Relaxed structures from a DFT study of Ir on Al's site in Ga3AlP4 (P-43m)

They can include metastable forms and reference structures, such as a clean host or a free molecule. Learned potentials proposed many of the starting structures, and made any amorphous part.

A periodic cell (Al5Ga18IrP24), relaxed in r2SCAN:
48
Lattice="-5.4595 -5.4595 5.4595 -5.4595 5.4595 5.4595 -5.4595 0 -10.9189" pbc="T T T"
P -6.831 1.378 -6.816
Ga -8.221 -2.779 -5.478
Ga -8.172 2.783 -5.471
Al -5.464 0.004 -5.447
P -9.653 -4.22 -4.215
P -6.859 -1.379 -4.117
P -9.559 1.423 -4.112
Ga -10.92 -2.787 -2.783
Ga -8.201 0.02 -2.751
Ga -10.926 2.807 -2.755
Ga -5.476 -2.723 -2.743
Ga -2.718 -0.018 -2.699
P -6.844 -4.094 -1.389
P -9.554 -1.386 -1.401
P -4.131 -1.353 -1.364
P -14.908 -1.237 -1.432
P -12.268 1.389 -1.404
P -6.827 1.364 -1.363
P -9.548 4.114 -1.36
Ga -8.192 -2.727 -0.001
Al -10.908 0.007 -0.033
Al -5.478 0.003 0.034
Ga -8.19 2.733 -0.001
P -9.537 -4.094 1.39
P -12.255 -1.351 1.364
P -6.831 -1.39 1.405
P -1.458 -1.216 1.418
P -9.553 1.364 1.362
P -4.117 1.385 1.401
P -6.828 4.116 1.357
Ga -10.907 -2.722 2.74
Ga -13.664 -0.014 2.696
Ga -5.458 2.799 2.747
Ga -5.459 -2.788 2.783
Ga -8.182 0.02 2.751
Ga -2.818 0.021 2.819
P -9.525 -1.377 4.115
P -4.137 -1.377 4.137
P -6.821 1.421 4.113
P -6.741 -4.216 4.216
Al -10.912 0.009 5.448
Ir -5.455 5.257 5.443
Ga -8.165 -2.775 5.477
Al -5.458 0.03 5.458
Ga -8.201 2.792 5.47
P -6.779 -1.378 6.778
P -9.543 1.382 6.819
Ga -8.096 0.021 8.094

A periodic cell (Al5Ga18IrP24, atomic moments summing to 1.3 μB), relaxed in r2SCAN:
48
Lattice="-5.4595 -5.4595 5.4595 -5.4595 5.4595 5.4595 -5.4595 0 -10.9189" pbc="T T T"
P -6.849 1.381 -6.82
Ga -8.209 -2.774 -5.464
Al -5.485 0.002 -5.466
Ga -8.199 2.781 -5.46
P -9.563 -4.197 -4.091
P -6.845 -1.382 -4.108
P -9.557 1.394 -4.104
P -4.114 1.371 -4.113
Ga -13.608 0.012 -2.765
Ga -2.761 -0.013 -2.772
Ga -10.917 -2.767 -2.745
Ga -5.465 -2.729 -2.733
Ga -8.194 0.007 -2.745
Ga -10.917 2.778 -2.748
P -9.551 -1.372 -1.381
P -4.109 -1.352 -1.376
P -15.014 -1.261 -1.362
P -12.269 1.377 -1.384
P -6.827 1.362 -1.368
P -9.555 4.102 -1.354
P -6.808 -4.087 -1.349
Ga -8.191 -2.727 -0.002
Al -10.911 0.003 -0.01
Al -5.47 0 0.01
Ga -8.19 2.725 -0.002
P -12.271 -1.352 1.374
P -6.829 -1.377 1.382
P -1.366 -1.256 1.36
P -9.551 1.364 1.367
P -4.112 1.376 1.38
P -6.825 4.103 1.351
Ga -5.462 -2.77 2.744
Ga -10.915 -2.729 2.73
Ga -8.187 0.006 2.742
Ga -5.462 2.777 2.742
Ga -13.618 -0.013 2.768
Ga -2.771 0.013 2.762
P -6.825 -4.196 4.095
P -9.538 -1.378 4.105
P -4.117 -1.388 4.112
P -6.822 1.393 4.1
Ir -5.46 -5.455 5.458
Ga -8.174 -2.77 5.46
Al -10.897 0.005 5.464
Al -5.461 0.01 5.459
Ga -8.176 2.784 5.456
P -6.805 -1.387 6.806
P -9.528 1.384 6.818

A periodic cell (Al5Ga18IrP24, charge +2), relaxed in r2SCAN:
48
Lattice="-5.4595 -5.4595 5.4595 -5.4595 5.4595 5.4595 -5.4595 0 -10.9189" pbc="T T T"
Ga -8.196 0.058 -8.176
P -6.833 1.386 -6.808
Ga -8.166 -2.706 -5.509
Al -5.463 -0.001 -5.442
Ga -8.19 2.737 -5.404
P -9.607 -4.132 -4.144
P -6.836 -1.379 -4.093
P -9.549 1.357 -4.09
Ga -10.967 -2.707 -2.714
Ga -8.181 -0.013 -2.722
Ga -2.745 -0.043 -2.742
Ga -10.859 2.736 -2.728
Ga -5.458 2.714 -2.722
P -6.836 -4.095 -1.383
P -9.546 -1.384 -1.373
P -4.115 -1.36 -1.368
P -12.276 1.383 -1.382
P -6.827 1.359 -1.365
P -9.552 4.106 -1.355
P -15.066 -1.302 -1.31
Ga -8.189 -2.747 -0.003
Al -10.909 -0.001 -0.013
Al -5.473 0.001 0.012
Ga -8.189 2.715 -0.002
P -1.328 -1.314 1.319
P -9.542 -4.094 1.377
P -12.265 -1.361 1.366
P -6.833 -1.385 1.37
P -9.551 1.358 1.362
P -4.105 1.385 1.382
P -6.827 4.107 1.352
Ga -5.412 -2.705 2.707
Ga -13.632 -0.044 2.738
Ga -8.197 -0.013 2.718
Ga -10.921 2.715 2.718
Ga -5.522 2.737 2.726
P -6.772 -4.131 4.14
P -9.542 -1.38 4.088
P -4.084 -1.353 4.084
P -6.831 1.356 4.09
Al -10.916 -0.004 5.438
Ga -8.191 2.735 5.401
Ir -5.468 -5.445 5.466
Ga -8.209 -2.709 5.504
Al -5.461 0.011 5.46
P -6.839 -1.351 6.835
P -9.549 1.384 6.808
Ga -8.184 0.06 8.173

A periodic cell (Al5Ga18IrP24, charge -2), relaxed in r2SCAN:
48
Lattice="-5.4595 -5.4595 5.4595 -5.4595 5.4595 5.4595 -5.4595 0 -10.9189" pbc="T T T"
P -6.822 -1.175 -9.542
P -9.599 -1.436 -6.765
P -6.878 1.381 -6.818
Ir -10.91 -5.442 -5.455
Al -10.911 0.001 -5.451
Al -5.501 0.02 -5.48
Ga -8.213 2.846 -5.495
Ga -8.226 -2.84 -5.414
P -9.532 -4.276 -4.063
P -12.223 -1.436 -4.14
P -6.849 -1.364 -4.105
P -9.566 1.437 -4.112
Ga -10.876 -2.836 -2.763
Ga -13.566 -0.052 -2.775
Ga -8.206 0.041 -2.759
Ga -2.774 0.03 -2.792
Ga -10.96 2.833 -2.755
Ga -5.463 -2.697 -2.715
P -9.552 -1.355 -1.388
P -4.103 -1.326 -1.372
P -14.998 -1.176 -1.364
P -12.257 1.372 -1.388
P -6.819 1.378 -1.37
P -6.77 -4.061 -1.301
P -9.543 4.115 -1.34
Ga -8.184 -2.685 0.006
Al -10.904 0.02 -0.005
Al -5.462 0.019 0.024
Ga -8.184 2.738 0.007
P -9.595 -4.063 1.316
P -6.815 -1.357 1.403
P -12.26 -1.329 1.388
P -9.545 1.377 1.387
P -4.106 1.37 1.403
P -6.821 4.116 1.353
Ga -10.9 -2.699 2.729
Ga -5.487 -2.836 2.776
Ga -2.795 -0.053 2.789
Ga -13.586 0.028 2.806
Ga -8.157 0.042 2.775
Ga -5.405 2.833 2.766
P -6.833 -4.271 4.079
P -9.516 -1.362 4.12
P -6.795 1.437 4.129
Ga -8.14 -2.836 5.428
Al -10.864 0.023 5.495
Ga -8.149 2.847 5.509
P -9.483 1.382 6.833

A periodic cell (Al5Ga18IrP24, charge -2, atomic moments summing to 1.2 μB), relaxed in r2SCAN:
48
Lattice="-5.4595 -5.4595 5.4595 -5.4595 5.4595 5.4595 -5.4595 0 -10.9189" pbc="T T T"
P -9.585 -1.382 -6.791
P -6.821 1.356 -6.838
Al -5.461 0.01 -5.467
Ga -8.189 2.763 -5.514
Ga -8.232 -2.778 -5.429
P -9.636 -4.186 -4.181
P -6.838 -1.351 -4.104
P -9.562 1.405 -4.113
Ga -10.888 -2.778 -2.782
Ga -5.47 -2.703 -2.723
Ga -8.2 0.035 -2.746
Ga -2.697 0.041 -2.69
Ga -10.963 2.771 -2.746
P -6.834 -4.082 -1.363
P -4.098 -1.353 -1.361
P -14.974 -1.305 -1.397
P -9.56 -1.35 -1.381
P -12.291 1.363 -1.372
P -6.816 1.38 -1.365
P -9.551 4.11 -1.37
Ga -8.192 -2.695 -0.001
Al -10.929 0.008 -0.011
Al -5.454 0.008 0.011
Ga -8.191 2.749 -0.001
P -9.548 -4.082 1.363
P -12.284 -1.353 1.362
P -6.823 -1.351 1.379
P -1.4 -1.299 1.39
P -9.565 1.38 1.364
P -4.089 1.36 1.37
P -6.83 4.11 1.369
Ga -10.911 -2.702 2.723
Ga -13.684 0.041 2.688
Ga -8.182 0.035 2.744
Ga -5.418 2.768 2.741
Ga -5.491 -2.778 2.778
Ga -2.76 -0.04 2.756
P -9.543 -1.35 4.104
P -6.818 1.404 4.11
P -6.745 -4.186 4.177
Ga -8.147 -2.778 5.426
Al -10.921 0.012 5.466
Al -5.461 0.001 5.459
Ga -8.188 2.765 5.512
Ir -5.457 5.309 5.453
P -6.796 -1.383 6.789
P -9.558 1.357 6.837
Ga -8.159 -0.037 8.16

A periodic cell (Al5Ga18IrP24, charge -4), relaxed in r2SCAN:
48
Lattice="-5.4595 -5.4595 5.4595 -5.4595 5.4595 5.4595 -5.4595 0 -10.9189" pbc="T T T"
P -6.802 1.335 -6.88
Ga -8.203 2.746 -5.564
Al -5.444 0.032 -5.495
Ga -8.239 -2.768 -5.402
P -9.607 -4.167 -4.16
P -12.255 -1.386 -4.12
P -6.801 -1.313 -4.101
P -9.556 1.39 -4.117
Ga -10.847 -2.767 -2.79
Ga -11.006 2.745 -2.761
Ga -5.452 -2.677 -2.715
Ga -13.677 -0.098 -2.689
Ga -8.189 0.047 -2.748
Ga -2.671 0.074 -2.708
P -9.552 -1.309 -1.36
P -4.057 -1.349 -1.366
P -6.801 1.397 -1.374
P -9.554 4.101 -1.388
P -6.811 -4.055 -1.34
P -12.316 1.341 -1.347
Ga -8.18 -2.659 -0.005
Ir -16.365 -0.003 -0.011
Al -10.94 0.022 0.004
Al -5.423 0.02 -0.018
Ga -8.181 2.768 -0.008
P -9.553 -4.055 1.328
P -12.3 -1.35 1.348
P -6.808 -1.307 1.349
P -4.04 1.341 1.327
P -9.564 1.4 1.361
P -6.806 4.098 1.373
Ga -10.915 -2.681 2.701
Ga -2.682 -0.102 2.669
Ga -8.179 0.045 2.731
Ga -13.683 0.07 2.688
Ga -5.354 2.737 2.741
Ga -5.507 -2.771 2.772
P -6.746 -4.167 4.143
P -4.102 -1.385 4.102
P -9.565 -1.316 4.086
P -6.806 1.385 4.098
P -4.152 4.147 4.149
Ga -8.118 -2.763 5.379
Al -10.921 0.031 5.481
Al -5.45 -0.026 5.451
Ga -8.157 2.743 5.542
P -6.746 4.15 6.743
P -9.557 1.333 6.859

A periodic cell (Al5Ga18IrP24, charge -3, atomic moments summing to 0.6 μB), relaxed in r2SCAN:
48
Lattice="-5.4595 -5.4595 5.4595 -5.4595 5.4595 5.4595 -5.4595 0 -10.9189" pbc="T T T"
P -6.782 -1.259 -9.584
P -9.575 -1.403 -6.792
P -6.835 1.357 -6.844
Al -10.908 -0.013 -5.457
Al -5.466 0.027 -5.484
Ga -8.207 2.789 -5.522
Ga -8.227 -2.796 -5.408
P -9.565 -4.21 -4.113
P -12.237 -1.407 -4.125
P -6.82 -1.337 -4.102
P -9.56 1.408 -4.108
Ga -10.859 -2.8 -2.774
Ga -10.979 2.784 -2.752
Ga -5.453 -2.685 -2.713
Ga -13.622 -0.074 -2.728
Ga -8.194 0.042 -2.75
Ga -2.719 0.055 -2.742
P -9.551 -1.332 -1.371
P -4.077 -1.338 -1.363
P -12.283 1.353 -1.363
P -6.81 1.39 -1.37
P -9.547 4.108 -1.362
P -6.786 -4.058 -1.321
P -15.028 -1.256 -1.335
Ga -8.181 -2.676 0.001
Ir -16.367 0.004 -0.003
Al -10.92 0.019 0.004
Al -5.442 0.02 0.003
Ga -8.181 2.756 0.003
P -9.57 -4.059 1.329
P -12.282 -1.339 1.372
P -6.813 -1.33 1.374
P -9.551 1.389 1.377
P -4.072 1.353 1.366
P -6.812 4.109 1.367
Ga -10.907 -2.688 2.718
Ga -2.729 -0.076 2.727
Ga -13.637 0.056 2.749
Ga -5.494 -2.794 2.772
Ga -8.166 0.043 2.757
Ga -5.377 2.785 2.753
P -6.786 -4.205 4.11
P -9.539 -1.34 4.106
P -6.795 1.409 4.112
Ga -8.127 -2.797 5.408
Al -10.891 0.026 5.49
Ga -8.15 2.788 5.526
P -9.52 1.358 6.848

A periodic cell (Al5Ga18IrP24, charge -1, atomic moments summing to 0.6 μB), relaxed in r2SCAN:
48
Lattice="-5.4595 -5.4595 5.4595 -5.4595 5.4595 5.4595 -5.4595 0 -10.9189" pbc="T T T"
P -9.603 -1.399 -6.774
P -6.851 1.383 -6.814
Al -10.917 0.023 -5.458
Al -5.482 0.013 -5.461
Ga -8.192 2.816 -5.485
Ga -8.23 -2.805 -5.444
P -9.605 -4.242 -4.144
P -12.231 -1.4 -4.143
P -6.858 -1.37 -4.112
P -9.565 1.434 -4.112
Ga -10.897 -2.803 -2.774
Ga -13.559 -0.003 -2.813
Ga -8.205 0.035 -2.756
Ga -5.474 -2.708 -2.729
Ga -2.737 0.017 -2.738
Ga -10.946 2.819 -2.748
P -6.816 -4.078 -1.352
P -9.556 -1.366 -1.396
P -4.115 -1.339 -1.373
P -14.941 -1.219 -1.425
P -12.266 1.381 -1.393
P -6.825 1.375 -1.369
P -9.548 4.117 -1.35
Ga -8.189 -2.7 0.001
Al -10.91 0.013 -0.017
Al -5.47 0.01 0.021
Ga -8.188 2.74 0.002
P -9.562 -4.078 1.355
P -6.822 -1.369 1.401
P -12.262 -1.339 1.376
P -1.43 -1.208 1.421
P -9.553 1.376 1.372
P -4.112 1.379 1.391
P -6.828 4.119 1.354
Ga -10.903 -2.708 2.733
Ga -13.639 0.015 2.74
Ga -5.43 2.814 2.744
Ga -5.477 -2.805 2.776
Ga -8.171 0.037 2.759
Ga -2.816 -0.003 2.812
P -6.774 -4.241 4.149
P -9.52 -1.366 4.113
P -6.809 1.435 4.115
Ga -8.147 -2.801 5.444
Al -10.895 0.016 5.464
Ga -8.179 2.82 5.487
Ir -5.454 5.313 5.455
P -9.522 1.386 6.817

A periodic cell (Al5Ga18IrP24, charge -1, atomic moments summing to 1.9 μB), relaxed in r2SCAN:
48
Lattice="-5.4595 -5.4595 5.4595 -5.4595 5.4595 5.4595 -5.4595 0 -10.9189" pbc="T T T"
P -6.823 1.365 -6.833
Al -5.46 0.008 -5.466
Ga -8.205 2.739 -5.482
Ga -8.207 -2.741 -5.448
P -9.589 -4.122 -4.125
P -6.824 -1.356 -4.097
P -9.557 1.369 -4.096
Ga -10.91 -2.74 -2.748
Ga -5.459 -2.718 -2.726
Ga -8.191 0.007 -2.733
Ga -2.711 0.019 -2.717
Ga -10.94 2.74 -2.742
P -6.827 -4.088 -1.364
P -9.557 -1.356 -1.363
P -4.09 -1.359 -1.363
P -12.295 1.365 -1.364
P -6.821 1.37 -1.366
P -9.557 4.099 -1.369
Ga -8.19 -2.718 -0.002
Al -10.93 0.006 -0.001
Al -5.452 0.007 0.001
Ir -0.003 -0.002 0.001
Ga -8.191 2.738 -0.002
P -1.34 -1.338 1.337
P -9.553 -4.088 1.361
P -12.29 -1.361 1.362
P -6.823 -1.357 1.361
P -9.559 1.371 1.364
P -4.085 1.366 1.362
P -6.824 4.098 1.366
Ga -10.921 -2.719 2.723
Ga -5.468 -2.741 2.744
Ga -13.667 0.019 2.713
Ga -8.189 0.007 2.73
Ga -2.717 -0.019 2.715
Ga -5.441 2.74 2.739
P -6.79 -4.122 4.122
P -9.557 -1.356 4.094
P -4.097 -1.366 4.097
P -6.823 1.369 4.094
Ga -8.171 -2.741 5.444
Al -10.922 0.008 5.464
Al -5.461 -0.005 5.459
Ga -8.176 2.738 5.478
P -6.824 -1.366 6.821
P -9.557 1.364 6.83
Ga -8.204 -0.018 8.201
P -9.584 -1.334 9.582

A periodic cell (Al11Ga36IrP48), relaxed in r2SCAN:
96
Lattice="5.4595 10.9189 5.4595 5.4595 5.4595 -10.9189 -5.4595 10.9189 -5.4595" pbc="T T T"
Ga 2.723 10.936 -13.652
Ga -0.028 13.715 -13.687
P 1.36 15.025 -12.292
P 4.105 23.236 -12.271
Al 0.03 10.932 -10.962
Ga 2.734 13.656 -10.929
Al -0.006 16.383 -10.923
Ga 2.725 19.114 -10.931
Al 5.46 21.853 -10.917
P 4.089 9.553 -9.558
P 1.368 12.295 -9.569
P -1.366 15.021 -9.555
P 4.088 15.025 -9.56
P 1.36 17.752 -9.564
P 4.093 20.478 -9.562
P 6.841 17.742 -9.534
Ga -2.63 10.933 -8.267
Ga 5.444 8.126 -8.246
Ga -0.006 8.199 -8.189
Ga 2.728 10.923 -8.197
Ga 8.193 10.934 -8.183
Ga 5.45 13.649 -8.201
Ga 0.013 13.663 -8.194
Ga 2.729 16.39 -8.193
Ga 5.465 19.116 -8.192
Ga 2.728 21.843 -8.194
Ga 8.211 16.366 -8.147
P 6.814 9.53 -6.865
P 4.077 6.819 -6.824
P 1.366 9.562 -6.828
P -1.337 12.29 -6.838
P 4.095 12.286 -6.828
P 1.37 15.028 -6.823
P 6.803 15.015 -6.826
P 4.098 17.748 -6.832
P 1.362 20.477 -6.829
P 6.848 20.467 -6.837
P 4.091 23.228 -6.847
P 9.637 17.633 -6.676
Ga 2.726 2.733 -5.453
Ga -2.711 8.211 -5.468
Ga 2.727 8.193 -5.458
Al 0.01 10.925 -5.461
Al 5.462 10.907 -5.479
Ga -2.747 13.602 -5.473
Ga 2.729 13.65 -5.462
Ga 8.183 13.688 -5.451
Al 5.449 16.383 -5.455
Ga 2.732 19.108 -5.47
Al -0.027 5.44 -5.414
Al -0.007 16.38 -5.449
Ga 8.199 19.076 -5.446
P -4.19 12.169 -4.23
P 4.141 20.471 -4.157
P 1.358 6.827 -4.093
P -1.35 9.557 -4.097
P 4.092 9.56 -4.097
P 1.363 12.294 -4.094
P 6.824 12.289 -4.105
P -1.386 15.004 -4.096
P 4.089 15.014 -4.095
P 9.46 15.16 -4.062
P 6.8 17.749 -4.083
P 1.362 17.762 -4.081
Ga -2.748 10.911 -2.766
Ga 0.015 2.666 -2.668
Ga 2.728 5.462 -2.727
Ga 0.006 8.191 -2.72
Ga 5.456 8.19 -2.732
Ga 2.729 10.925 -2.73
Ga 5.446 13.641 -2.725
Ga -0.006 13.655 -2.729
Ga 2.727 16.38 -2.726
Ga 8.089 16.389 -2.656
Ga 0.023 19.161 -2.7
P 1.372 4.091 -1.361
P -1.36 6.826 -1.364
P 4.095 6.829 -1.358
P 1.367 9.564 -1.364
P -1.38 12.284 -1.382
P 4.087 12.282 -1.357
P 1.361 15.019 -1.358
P 4.1 17.734 -1.361
P 1.484 20.581 -1.413
P 6.769 14.994 -1.315
Al 0 5.45 -0.001
Ga 2.728 8.195 0.005
Al 0.002 10.925 0.002
Al 5.464 10.922 0.002
Ga 2.73 13.652 0.012
Ir 0.014 21.641 -0.017
P 1.361 6.827 1.361
P 4.098 9.563 1.371
P 6.836 12.275 1.366
P 4.086 14.981 1.419
P 1.354 17.78 1.351

A periodic cell (Al11Ga36IrP48, charge +2), relaxed in r2SCAN:
96
Lattice="5.4595 10.9189 5.4595 5.4595 5.4595 -10.9189 -5.4595 10.9189 -5.4595" pbc="T T T"
Ga 0.038 13.654 -13.643
P 1.362 15.026 -12.277
Ga 2.732 8.204 -10.866
Al 0.009 10.935 -10.914
Ga 2.742 13.657 -10.912
Al 0.005 16.386 -10.901
Ga 2.732 19.107 -10.918
P 4.1 9.578 -9.551
P 1.366 12.302 -9.554
P 4.091 15.034 -9.552
P 1.368 17.755 -9.555
P 4.093 20.477 -9.552
P -1.37 15.025 -9.549
Ga 2.72 5.514 -8.178
Ga -0.005 8.211 -8.179
Ga 5.418 8.203 -8.183
Ga 2.727 10.944 -8.182
Ga -2.717 10.975 -8.203
Ga 0.007 13.671 -8.189
Ga 5.451 13.658 -8.201
Ga 2.726 16.39 -8.185
Ga 5.459 19.109 -8.188
Ga 2.729 21.841 -8.194
P 4.102 6.829 -6.813
P 6.833 9.544 -6.841
P 1.371 9.566 -6.831
P -1.352 12.289 -6.819
P 4.102 12.3 -6.824
P 1.369 15.025 -6.816
P 6.814 15.028 -6.823
P 4.094 17.756 -6.823
P 1.368 20.478 -6.829
P 6.842 20.458 -6.821
P 4.091 23.218 -6.837
Ga 2.741 2.752 -5.465
Al 0.007 5.476 -5.452
Ga 2.731 8.212 -5.455
Al 0.018 10.927 -5.456
Al 5.46 10.922 -5.474
Ga -2.721 13.665 -5.503
Ga 2.729 13.654 -5.456
Ga 8.181 13.652 -5.503
Al -0.013 16.381 -5.46
Al 5.441 16.386 -5.458
Ga 2.722 19.111 -5.464
Ga -2.726 8.197 -5.423
P -4.157 12.241 -4.16
P 1.367 6.844 -4.096
P -1.358 9.566 -4.099
P 4.104 9.565 -4.093
P 1.366 12.295 -4.093
P 6.839 12.299 -4.105
P -1.38 15.004 -4.087
P 4.092 15.02 -4.091
P 9.589 15.071 -4.135
P 1.355 17.759 -4.081
P 6.811 17.752 -4.097
P 4.077 20.479 -4.09
Ga 0.055 2.745 -2.731
Ga -2.719 5.467 -2.72
Ga 2.738 5.486 -2.735
Ga 0.007 8.197 -2.72
Ga 5.463 8.194 -2.732
Ga -2.723 10.891 -2.724
Ga 2.735 10.93 -2.735
Ga 0.001 13.646 -2.729
Ga 5.455 13.65 -2.737
Ga 2.725 16.383 -2.73
Ga -0.044 19.111 -2.739
P 1.37 4.119 -1.362
P -1.362 6.835 -1.364
P 4.096 6.84 -1.359
P 1.367 9.574 -1.37
P -1.374 12.289 -1.375
P 4.096 12.294 -1.366
P 1.367 15.017 -1.368
P 6.83 15.018 -1.383
P -1.359 17.741 -1.36
P 4.081 17.759 -1.368
P 1.322 20.535 -1.331
Al 0.005 5.483 0.004
Ga 2.719 8.198 -0.01
Al 0.005 10.925 0.004
Al 5.462 10.925 -0.02
Ga 2.732 13.65 -0.001
Al 0.001 16.365 0
Ir 0.011 21.812 0.012
P 1.369 6.841 1.367
P 4.096 9.569 1.354
P 1.384 12.293 1.382
P 6.822 12.292 1.35
P 4.1 14.999 1.38
P 1.361 17.739 1.36
Ga 2.721 5.465 2.721
Ga 2.732 10.888 2.732
P 4.179 12.222 4.175

A periodic cell (Al11Ga36IrP48, charge -2, atomic moments summing to 1.2 μB), relaxed in r2SCAN:
96
Lattice="5.4595 10.9189 5.4595 5.4595 5.4595 -10.9189 -5.4595 10.9189 -5.4595" pbc="T T T"
P 1.359 15.008 -12.3
Ga 2.722 13.644 -10.935
Al -0.006 16.361 -10.932
Ga 2.73 19.108 -10.926
P 4.092 9.526 -9.562
P 1.363 12.268 -9.571
P -1.367 15.001 -9.553
P 4.095 15.003 -9.564
P 1.359 17.734 -9.563
P 4.098 20.469 -9.559
Ga 5.494 8.123 -8.235
Ga 2.735 10.896 -8.205
Ga -0.002 13.625 -8.19
Ga 5.468 13.644 -8.185
Ga 2.733 16.37 -8.196
Ga -0.006 19.094 -8.189
Ga 5.469 19.105 -8.193
Ga 2.73 21.831 -8.185
Ga 5.408 24.601 -8.22
Ga 8.233 16.403 -8.142
P 4.09 6.809 -6.828
P 1.366 9.542 -6.828
P 6.821 9.549 -6.836
P -1.364 12.269 -6.829
P 4.099 12.265 -6.827
P 1.364 15.004 -6.834
P 6.835 15.001 -6.824
P 4.107 17.724 -6.833
P 1.364 20.458 -6.827
P 6.839 20.464 -6.837
P 4.091 23.191 -6.816
P 9.642 17.633 -6.727
Ga 2.729 8.165 -5.464
Al -0.01 10.901 -5.465
Al 5.467 10.9 -5.457
Ga 2.732 13.636 -5.465
Al 0.002 16.358 -5.453
Al 5.475 16.359 -5.458
Ga 8.227 19.044 -5.503
Ga 2.746 19.091 -5.467
Al 5.475 21.814 -5.493
Ga -2.774 13.581 -5.424
Ga 8.213 13.678 -5.407
Ga 2.716 24.54 -5.446
P -4.188 12.176 -4.187
P 1.351 6.808 -4.096
P -1.376 9.546 -4.1
P 4.085 9.544 -4.098
P 1.358 12.275 -4.101
P 6.81 12.27 -4.087
P -1.378 15.007 -4.098
P 4.095 14.998 -4.096
P 9.52 15.085 -4.068
P 1.375 17.726 -4.113
P 6.831 17.725 -4.097
P 4.144 20.447 -4.139
Ga -2.772 10.947 -2.775
Ga 2.77 21.794 -2.768
Ga 2.716 5.436 -2.724
Ga -0.013 8.184 -2.736
Ga 2.723 10.91 -2.726
Ga -0.007 13.648 -2.729
Ga 5.453 13.631 -2.712
Ga 8.152 16.334 -2.696
Ga -2.712 16.39 -2.711
Ga 2.735 16.37 -2.73
Ga 0.054 19.133 -2.707
Ga 5.471 19.082 -2.746
P 1.36 4.066 -1.366
P -1.365 6.808 -1.366
P 4.094 6.806 -1.36
P 1.358 9.544 -1.362
P -1.369 12.277 -1.37
P 4.088 12.264 -1.352
P 1.361 15.009 -1.363
P 4.111 17.722 -1.37
P -1.352 17.769 -1.352
P 1.415 20.522 -1.406
P 6.785 14.985 -1.316
Ga 2.714 19.13 -0.051
Al -0.001 5.428 -0.001
Ga 2.737 8.186 0.011
Al -0.001 10.923 -0.001
Al 5.462 10.898 0.017
Ga 2.725 13.645 0.01
Al 5.432 16.348 0.018
Al 0.002 16.39 0.001
Ir 0.013 21.669 -0.01
P 1.362 6.812 1.36
P 4.097 9.542 1.38
P 1.367 12.271 1.367
P 6.823 12.263 1.373
P 4.083 15.001 1.383
P 1.354 17.769 1.351
Ga 2.711 16.382 2.712
Ga 5.417 13.578 2.774

A periodic cell (Al11Ga36IrP48, charge -3, atomic moments summing to 0.6 μB), relaxed in r2SCAN:
96
Lattice="5.4595 10.9189 5.4595 5.4595 5.4595 -10.9189 -5.4595 10.9189 -5.4595" pbc="T T T"
P 1.304 17.659 -15.023
Ga 2.698 16.411 -13.676
Ga 2.747 21.831 -13.622
P 1.362 14.991 -12.304
P 4.106 17.728 -12.27
Al 5.453 10.873 -10.917
Ga 2.711 13.624 -10.934
Al -0.008 16.341 -10.937
Ga 2.738 19.099 -10.919
P 4.099 9.5 -9.562
P 1.358 12.244 -9.56
P -1.375 14.98 -9.553
P 4.095 14.984 -9.563
P 1.357 17.717 -9.566
P 4.089 20.469 -9.552
Ga 5.525 8.144 -8.203
Ga 2.743 10.866 -8.207
Ga -0.025 13.588 -8.186
Ga 5.475 13.63 -8.179
Ga 2.73 16.352 -8.197
Ga -0.005 19.078 -8.185
Ga 5.461 19.096 -8.203
Ga 2.723 21.829 -8.175
Ga 8.161 21.824 -8.211
Ga 5.406 24.592 -8.245
P 4.102 6.799 -6.84
P 1.364 9.52 -6.829
P 6.828 9.565 -6.796
P -1.397 12.243 -6.816
P 4.096 12.25 -6.828
P 1.357 14.97 -6.845
P 6.847 14.989 -6.83
P 4.109 17.71 -6.835
P 9.566 17.666 -6.775
P 1.362 20.443 -6.822
P 6.793 20.479 -6.835
P 4.082 23.191 -6.813
Ga 2.732 8.138 -5.47
Al -0.022 10.879 -5.464
Ir -5.41 10.952 -5.517
Ga 2.732 13.617 -5.464
Al 0.007 16.332 -5.465
Al 5.488 16.345 -5.464
Ga 2.748 19.072 -5.462
Ga 8.21 19.066 -5.535
Al 5.433 21.81 -5.471
Al 5.471 10.91 -5.434
Ga -2.78 13.574 -5.393
Ga 8.254 13.679 -5.408
Ga 2.7 24.514 -5.438
P 9.671 15.093 -4.201
P 1.355 6.788 -4.093
P -1.396 9.531 -4.105
P 4.086 9.527 -4.098
P 1.353 12.256 -4.103
P 6.821 12.278 -4.081
P -1.367 14.999 -4.089
P 4.106 14.977 -4.103
P 1.381 17.689 -4.138
P 6.857 17.716 -4.116
P 4.104 20.436 -4.094
Ga 8.252 16.304 -2.791
Ga 5.479 19.052 -2.756
Ga 2.71 5.409 -2.713
Ga -0.023 8.172 -2.746
Ga 2.723 10.896 -2.725
Ga -0.003 13.635 -2.72
Ga 5.469 13.624 -2.707
Ga 2.75 16.357 -2.745
Ga 0.07 19.095 -2.712
Ga 2.677 21.74 -2.684
P 1.351 4.042 -1.357
P -1.369 6.792 -1.368
P 4.088 6.79 -1.359
P 1.356 9.525 -1.364
P 4.093 12.254 -1.355
P 1.372 15.006 -1.373
P 6.844 14.984 -1.357
P -1.35 17.745 -1.365
P 4.132 17.692 -1.382
P 1.302 20.454 -1.306
Ga 2.71 19.097 -0.072
Ga 2.742 8.177 0.021
Al -0.003 10.913 -0.002
Al 5.456 10.882 0.024
Ga 2.72 13.632 0.003
Al 5.465 16.326 -0.012
Al 0.004 16.377 -0.003
P 1.346 12.266 1.346
P 1.362 17.748 1.349
P 1.363 6.794 1.361
P 4.101 9.528 1.393
P 6.806 12.244 1.397
P 4.086 14.998 1.36
Ga 2.758 10.955 2.756
Ga 5.391 13.578 2.772
